First-principles data

At the transition-state theory on r2SCAN+rVV10 level, the reaction O-H* + Hf(MeCp)2Me(OMe) → O-Hf(MeCp)2Me* + MeOH (Hf(MeCp)2Me(OMe) = methoxo(methyl)bis(methylcyclopentadienyl)hafnium) at a full inhibitor layer of acetic acid (bound by AcOH + OH* → C2H3O2* + H2O; 3.4 per nm²), less one molecule per cell, on amorphous SiO₂ with 4.1 OH per 100 Å² of surface (1.45 nm² periodic slab, gas held at 10 Pa) (remark: not checked against measurements; one patch of a glass that a learned potential made; the slab has a lower form; with estimated vibrations) shows a log10 of the net rate per site in s⁻¹ at 150 °C, ignoring competing reactions of -3.5, a log10 of the net rate per site in s⁻¹ at 250 °C, ignoring competing reactions of -3.6 and a log10 of the net rate per site in s⁻¹ at 350 °C, ignoring competing reactions of -3.6.
At the transition-state theory on rev-vdW-DF2//r2SCAN+rVV10 level, the reaction [C6H4N3]* + Ru(tmm)(CO)3 → [C6H4N3]Ru(tmm)(CO)2* + CO (Ru(tmm)(CO)3 = tricarbonyl(trimethylenemethane)ruthenium) at a full inhibitor layer of benzotriazole (bound by benzotriazole + NH2* → C6H4N3* + NH3; 3.4 per nm²), less one molecule per cell, on amorphous Si3N4 with 4.3 NH2 and 4.3 NH per nm² (1.16 nm² cell, gas at 10 Pa) (remark: not checked against measurements; from a constrained structure, not a true saddle; its edge-sharing tetrahedra may be unusually reactive; one patch of a glass that a learned potential made; the slab has a lower form; with estimated vibrations) shows a log10 of the net rate per site in s⁻¹ at 150 °C, ignoring competing reactions of -17.3, a log10 of the net rate per site in s⁻¹ at 250 °C, ignoring competing reactions of -14.0 and a log10 of the net rate per site in s⁻¹ at 350 °C, ignoring competing reactions of -11.8.
According to transition-state theory on HSE06-D3(BJ)//r2SCAN+rVV10, the reaction C3H7Cl2OSi* + H* → C3H8Cl2OSi at a full inhibitor layer of trichloro(propyl)silane (bound by Si(nPr)Cl3 + H* → SiC3H7Cl2* + HCl; 2.7 per nm²) on amorphous Al₂O₃ with 7.2 OH per 100 Å² of surface (1.11 nm² periodic slab model) (remark: r2SCAN+rVV10 missed its lab check on layers' densities and losses; one patch of a glass that a learned potential made; the loss may only thin the layer; the slab has a lower form) has a log10 of the net rate per site in s⁻¹ at 150 °C, ignoring competing reactions of -3.0, a log10 of the net rate per site in s⁻¹ at 250 °C, ignoring competing reactions of 1.1, a log10 of the net rate per site in s⁻¹ at 350 °C, ignoring competing reactions of 3.9 and a log10 of the net rate per site in s⁻¹ at 450 °C, ignoring competing reactions of 5.8.
At the transition-state theory on rev-vdW-DF2//r2SCAN+rVV10 level, the reaction HexSH → C6H13S* + H* (by S-H scission; HexSH = hexanethiol) on Ru(0001) (clean surface) (1.01 nm² periodic slab, gas held at 10 Pa) (remark: this method missed its lab check on sticking probabilities; a lower path may exist; with estimated vibrations) shows a log10 of the net rate per site in s⁻¹ at 150 °C, ignoring competing reactions of 4.4, a log10 of the net rate per site in s⁻¹ at 250 °C, ignoring competing reactions of 4.3, a log10 of the net rate per site in s⁻¹ at 350 °C, ignoring competing reactions of 4.3 and a log10 of the net rate per site in s⁻¹ at 450 °C, ignoring competing reactions of 4.3.